First-principles data

According to r²SCAN, AgAu7Al2 (I4/mmm) has a cell volume per atom of 18.0 Å³ per atom.
According to r2SCAN+rVV10, orthorhombic Pb2Cu3O2(NO3)2(SeO3)2 (No. 36) has a cell volume per atom of 14.6 Å³ per atom.
At the r2SCAN+rVV10 level, monoclinic Y2SnS4 (No. 12) shows a cell volume per atom of 26.1 Å³ per atom.
At the r²SCAN level, Ni2RhS4 (Imma) shows a cell volume per atom of 15.5 Å³ per atom.
According to r²SCAN, monoclinic AcCm3(PO4)4 (No. 8) has a cell volume per atom of 13.4 Å³ per atom.
At the r²SCAN level, trigonal RbMnTc2O8 (No. 147) shows a cell volume per atom of 17.1 Å³ per atom.
At the r²SCAN level, trigonal Sr9H14O2 (No. 147) shows a cell volume per atom of 18.4 Å³ per atom.
At the r²SCAN level, tetragonal Sr8Rh3TaO16 (No. 82) shows a cell volume per atom of 13.9 Å³ per atom.
At the r²SCAN level, trigonal Ba6PdPtIn (No. 149) shows a cell volume per atom of 48.7 Å³ per atom.
At the r²SCAN level, orthorhombic Ti2CuGa3 (No. 69) shows a cell volume per atom of 14.8 Å³ per atom.
According to r2SCAN+rVV10, orthorhombic USnTe4 (No. 36) has a cell volume per atom of 32.7 Å³ per atom.
According to r²SCAN, orthorhombic BaMgO2 (No. 63) has a cell volume per atom of 15.7 Å³ per atom.